Calculated properties

## DyPdTl [P-62m]
r2SCAN meta-GGA results
number of 5d electrons per dysprosium atom in filled states: 2.0
dysprosium 5d band centre (filled states only, Fermi level at zero): -2.37 eV
number of 4d electrons per palladium atom in filled states: 9.3
palladium 4d band centre (filled states only, Fermi level at zero): -3.23 eV
number of 6s electrons per thallium atom in filled states: 1.3
thallium 6s band centre (filled states only, Fermi level at zero): -7.03 eV

## barium rhodium zinc germanide Ba2RhZn3Ge4 [No. 115]
r2SCAN meta-GGA results
number of 5p electrons per barium atom in filled states: 6.0
barium 5p band centre (filled states only, Fermi level at zero): -13.44 eV
number of 4d electrons per rhodium atom in filled states: 8.5
rhodium 4d band centre (filled states only, Fermi level at zero): -2.18 eV
number of 3d electrons per zinc atom in filled states: 10
zinc 3d band centre (filled states only, Fermi level at zero): -7.57 eV

## cerium protactinium uranium nitride Ce4Pa3UN8 [No. 166]
r2SCAN meta-GGA results
number of 5f electrons per protactinium atom in filled states: 1.5
protactinium 5f band centre (filled states only, Fermi level at zero): -2.25 eV
number of 6d electrons per uranium atom in filled states: 1.9
uranium 6d band centre (filled states only, Fermi level at zero): -3.76 eV
number of 5f electrons per uranium atom in filled states: 2.6
uranium 5f band centre (filled states only, Fermi level at zero): -1.70 eV

## Zn-Ga-Al compound ZnGaAl [No. 38]
r2SCAN meta-GGA results
number of 3p electrons per aluminum atom in filled states: 2.4
aluminum 3p band centre (filled states only, Fermi level at zero): -4.70 eV

## Hf-Cu-Bi compound HfCuBi [No. 51]
r2SCAN+rVV10 results
number of 5d electrons per hafnium atom in filled states: 3.1
hafnium 5d band centre (filled states only, Fermi level at zero): -2.32 eV
number of 3d electrons per copper atom in filled states: 9.6
copper 3d band centre (filled states only, Fermi level at zero): -3.65 eV
number of 6s electrons per bismuth atom in filled states: 1.8
bismuth 6s band centre (filled states only, Fermi level at zero): -10.79 eV

## Cu10Mn2Sb4S13 [No. 121]
r2SCAN meta-GGA results
number of 5p electrons per antimony atom in filled states: 2.7
number of 3p electrons per sulfur atom in filled states: 4.8
DOS-weighted average of E − E_VBM over occupied S 3p states: -4.17 eV

## Ni-Ir-Cu-Ga compound NiIrCuGa [No. 216]
r2SCAN meta-GGA results
number of 4s electrons per gallium atom in filled states: 1.2
gallium 4s band centre (filled states only, Fermi level at zero): -7.64 eV
number of 4p electrons per gallium atom in filled states: 2.5
gallium 4p band centre (filled states only, Fermi level at zero): -4.33 eV

## ZnMn4S8 [F-43m]
r2SCAN meta-GGA results
number of 3d electrons per zinc atom in filled states: 10
zinc 3d band centre (filled states only, Fermi level at zero): -7.33 eV
number of 3d electrons per manganese atom in filled states: 5.2
manganese 3d band centre (filled states only, Fermi level at zero): -3.90 eV
number of 3p electrons per sulfur atom in filled states: 4.7
sulfur 3p band centre (filled states only, Fermi level at zero): -3.62 eV

## La-Cu-Zn compound LaCuZn [No. 187]
r2SCAN meta-GGA results
number of 3d electrons per zinc atom in filled states: 9.9
zinc 3d band centre (filled states only, Fermi level at zero): -7.38 eV

## BaGdNiFeO5 [No. 99]
r2SCAN+U results
number of 5p electrons per barium atom in filled states: 5.9
DOS-weighted average of E − E_VBM over occupied Ba 5p states: -11.98 eV
number of 5d electrons per gadolinium atom in filled states: 1.2
DOS-weighted average of E − E_VBM over occupied Gd 5d states: -3.77 eV
number of 4f electrons per gadolinium atom in filled states: 7.1
DOS-weighted average of E − E_VBM over occupied Gd 4f states: -3.47 eV

## Sr-Pd-Zn-In compound Sr2Pd4ZnIn3 [No. 115]
r2SCAN meta-GGA results
number of 5p electrons per indium atom in filled states: 2.3
indium 5p band centre (filled states only, Fermi level at zero): -2.39 eV

## C8H10O2 [P21/c]
r2SCAN+rVV10 results
number of 2p electrons per carbon atom in filled states: 2.8
DOS-weighted average of E − E_VBM over occupied C 2p states: -4.98 eV
number of 1s electrons per hydrogen atom in filled states: 0.7
DOS-weighted average of E − E_VBM over occupied H 1s states: -5.64 eV
number of 2p electrons per oxygen atom in filled states: 4.6
DOS-weighted average of E − E_VBM over occupied O 2p states: -4.96 eV

## TbNi(SO4)(OH)3 [P212121]
r2SCAN+U results
number of 5d electrons per terbium atom in filled states: 1.1
DOS-weighted average of E − E_VBM over occupied Tb 5d states: -4.33 eV
number of 3d electrons per nickel atom in filled states: 8.2
DOS-weighted average of E − E_VBM over occupied Ni 3d states: -2.45 eV
number of 1s electrons per hydrogen atom in filled states: 0.3
DOS-weighted average of E − E_VBM over occupied H 1s states: -6.08 eV

## copper gallium zirconium selenide CuGaZrSe3 [No. 63]
r2SCAN meta-GGA results
number of 4p electrons per selenium atom in filled states: 4.6
DOS-weighted average of E − E_VBM over occupied Se 4p states: -3.27 eV

## Ti-Rh-Ga compound TiRh5Ga4 [No. 123]
r2SCAN meta-GGA results
number of 3d electrons per titanium atom in filled states: 2.7
titanium 3d band centre (filled states only, Fermi level at zero): -2.50 eV
number of 4d electrons per rhodium atom in filled states: 8.4
rhodium 4d band centre (filled states only, Fermi level at zero): -3.16 eV
number of 4s electrons per gallium atom in filled states: 1.0
gallium 4s band centre (filled states only, Fermi level at zero): -8.18 eV

## Sn4As2P [No. 121]
r2SCAN+rVV10 results
number of 5s electrons per tin atom in filled states: 1.6
tin 5s band centre (filled states only, Fermi level at zero): -6.73 eV
number of 5p electrons per tin atom in filled states: 2.2
tin 5p band centre (filled states only, Fermi level at zero): -3.68 eV
number of 4s electrons per arsenic atom in filled states: 1.6
arsenic 4s band centre (filled states only, Fermi level at zero): -11.08 eV